We ran PBEsol+D3 on PF3 (Ama2) (+0.75% biaxial strain in the (100) plane) (remark: doubtful) and found that its hole effective mass (harmonic mean over directions) is 6.682 m₀. We ran PET-OMAD-S (machine-learned potential) on Sc4Al3N7 (R3m) and found that its elastic tensor component C44 is 141.9 GPa, its νH is 0.216, its aggregate compressional wave velocity VP is 9.999 km s⁻¹, its transverse sound velocity vt of the polycrystalline aggregate is 6.020 km s⁻¹ and its elastic Debye temperature θD is 922.4 K. We ran r2SCAN+D3(BJ)-ATM on C10H2CuF12O4 (P-1) and found that its net spin moment is 0.03 Bohr magnetons per atom. We ran PBEsol+U on Al3AgBa (I4mm) and found that its DOS near EF (about ±0.2 eV) is 0.464 states/eV per atom. We ran rev-vdW-DF2 on SnZr2S2Se4 (P3m1) (remark: doubtful: it includes the strain energy of another functional's geometry) and found that its E_f is -1.13 eV/atom. We ran mBEEF on ordered Cd0.75Hg0.25Se (Pmm2) and found that its computed bandgap energy is 0.66 eV. When AlPtCoRu (F-43m) is calculated with r2SCAN+SOC, the net spin moment is 0.66 Bohr magnetons per atom. We ran rev-vdW-DF2 on AlSrGeH (P3m1) (+2% biaxial strain in the (10-10) plane) and found that its volume is 20.3 Å³ per atom.